DFT results

formula & functional & remark & distance to the nearest Ta atom (at its lowest site) [Å] & height above the clean surface's outermost atom (at its lowest site) [Å] & Bader charge (at its lowest site) [e] & magnitude of its Hirshfeld spin moment (at its lowest site) [μB] \\
\hline
a single W adatom on Ta(110) with Sb in a quarter of its top layer & r2SCAN+rVV10 & the adatom is metastable, as it's lower once it enters or rearranges the surface; the adatom is partly embedded, or the surface buckles under it; the added element's arrangement is assumed & 2.46 & 1.14 & -0.52 & 0.00 \\